First-principles data

compound  case  theory  remark  result
low-density a-InGaZnO4 (ρ = 5.24 g/cm³)  In atom (bonded to 7 O at 2.11 to 2.63 Å), sample 2, generated by quenching, no defect introduced  DFT (r2SCAN)  such values missed their lab check, which had only other elements; a learned potential made the glass  ¹¹⁵In nuclear quadrupole coupling constant (C_Q) 181 MHz; EFG asymmetry parameter η 0.86
pristine Mo(110)  reaction WF6 → WF5* + F*, 1.12 nm² of surface per supercell  optB88-vdW//r2SCAN+rVV10  not checked against measurements  adsorbed-product state energy with respect to the isolated reactants -2.62 eV
(001) face of bare monoclinic HfO2  ordered monolayer of the thiol C2H6S (R-SH → RS* + H*, R = ethyl, H* on a surface anion), surface density 2.53 molecules per nm², 2 in each cell  r2SCAN+rVV10 on rev-vdW-DF2 geometries  this kind of calculation missed its lab check; such changes were mostly too negative  coating-induced work function change Δφ from the vacuum level shift under flat-band conditions -0.86 eV
OH-covered a-SiO2 with 4.1 OH nm⁻²  reaction O-H* + Si2H6 → O-SiH3* + SiH4 (first ligand exchange), slab model with a 1.45 nm² lateral cell  r2SCAN+rVV10  one patch of a glass that a learned potential made  QTAIM (Bader) charge of the reacting O atom at the transition state -1.55 e; QTAIM (Bader) charge of the reacting H atom at the transition state 0.53 e
amorphous form of Ga2O3  Ga atom (bonded to 4 O; 3.83 Å from the defect) at an O vacancy holding one H (charge -1; as H on metal; the missing O was bonded to 3 Ga; nearest metals Ga at 1.7 Å, Ga at 1.9 Å, Ga at 2.3 Å, Ga at 3.4 Å and Ga at 3.6 Å)  LAK on r2SCAN geometries  such values missed their lab check; a learned potential made the glass; metals trap two of the electrons, and in HSE06 such forms are almost never as stable as charge +1  gallium-71 quadrupolar coupling C_Q 23.8 MHz
bare Si(100), with buckled dimers (p(2×2))  SnCl4 adsorbed, 1.18 nm² cell  transition-state theory on optB88-vdW//r2SCAN+rVV10  not checked against measurements; a lower, reacted state exists  Arrhenius E_a for molecular desorption at 250 °C 0.62 eV; decadic logarithm of the molecular desorption rate constant in s⁻¹ at 150 °C 8.2; decadic logarithm of the molecular desorption rate constant in s⁻¹ at 250 °C 9.6; decadic logarithm of the molecular desorption rate constant in s⁻¹ at 350 °C 10.6; decadic logarithm of the molecular desorption rate constant in s⁻¹ at 450 °C 11.2
unimolecular decomposition of CClBrI2(g) to CBrI2(g) and Cl(g)  -  CCSD(T)//ωB97X-D3(BJ)  not checked against measurements  bond dissociation energy (BDE) at 0 K 2.80 eV
reaction HCOOH* → HCO* + OH* on Ru(0001) precovered with 1.3 (EtCp) per nm²  slab area 1.59 × 10⁻¹⁴ cm² per cell  harmonic transition-state theory on rev-vdW-DF2  this method missed its lab check on clean surfaces' barriers; any barrier to entering the layer is left out  log10 of the reactive sticking probability at 300 °C, assuming no blocking by the layer -0.1
amorphous indium gallium zinc oxide with an atomic ratio of In:Ga:Zn = 2:1:1  O atom (bonded to 3 In and 1 Zn; 3.51 Å from the defect) at interstitial H (charge +1; as a hydroxyl; nearest metals In at 2.6 Å, In at 2.7 Å, In at 2.7 Å, Zn at 2.8 Å and Ga at 3.2 Å)  DFT (r2SCAN)  such values missed their lab check; a learned potential made the glass  ¹⁷O QCC (C_Q) 2.74 MHz; EFG asymmetry parameter η 0.41
gas-phase reaction InH2F → InH + HF  -  ωB97M-V//PBE0-D3(BJ) in PySCF  not checked against measurements  one-step activation enthalpy at 298 K 180.8 kJ mol⁻¹
one added water molecule (whole or as two hydroxyls) in amorphous In-Ga-Zn oxide (In:Ga:Zn = 1:3:2)  mean over sites beside voids  DD-PBE0  a learned potential made the glass; not checked against measurements, and a related check on crystals missed  ΔE(molecule → 2 OH) -0.50 eV